Simulation summary

DD-PBE0 on HSE06 geometries predicts that interstitial H in monoclinic ZrO2 in P21/c (charge 0, spin 1/2, about C1 symmetry, nucleus: Zr with 7 O at 2.05 to 2.30 Å, 5.71 Å from the atom with the most spin) (remark: hardly checked against measurements for such a metal; this charge is never the stable one; the orbital term is left out, and may be large; the isotropic part lacks core polarization) has a ⁹¹Zr dipolar hyperfine term T (A∥ = a_iso + 2T) of 0.41 MHz.
PBEsol on HSE06 geometries predicts that a Si-for-Hf substitution (Si_Hf) in Hf1 O4 Zr1 in Pc (polar orthorhombic phase, Hf and Zr in alternate (001) planes, charge +1, spin 1/2, about C1 symmetry, nucleus: Zr with 7 O at 2.03 to 2.27 Å, 3.73 Å from the atom with the most spin) (remark: the isotropic part lacks core polarization) has a ⁹¹Zr dipolar hyperfine term T (A∥ = a_iso + 2T) of -0.46 MHz.